Simulation summary

optB88-vdW predicts that the rhombohedral ordered Ba0.5Ca0.5F2 (11-20) surface (R-3m, rhombohedral) (6.2 Å thick film) has an electron affinity (EA) of 1.15 eV.